deposition of Ru(s) from RuCl4(g) and 4/3 SiH3CH3(g), releasing 4/3 SiCl3CH3(g) and 2 H2(g) by RPBE//rev-vdW-DF2 (remark: this method missed its lab check, putting depositions too far uphill) => reaction energy without zero-point or thermal corrections -4.77 eV, ΔrG at 200 °C, pi = 1 bar for every gas -5.11 eV, ΔrG at 300 °C, pi = 1 bar for every gas -5.17 eV, ΔrG at 400 °C, pi = 1 bar for every gas -5.24 eV
reaction MoF6(g) + 2 (CH3)3CNH2(g) → Mo(s) + 2 CH3C(CH2)CH3(g) + N2(g) + 6 HF(g) by r2SCAN+rVV10//rev-vdW-DF2 (remark: this method missed its lab check, putting depositions too far uphill) => reaction energy without zero-point or thermal corrections 5.07 eV, ΔrG at 200 °C, pi = 1 bar for every gas 0.41 eV, ΔrG at 300 °C, pi = 1 bar for every gas -0.47 eV, ΔrG at 400 °C, pi = 1 bar for every gas -1.35 eV